Calculated properties

GW (G0W0@PBEsol) run on rhombohedral potassium niobate (space group R3m) finished: calculated smallest direct gap = 4.412 eV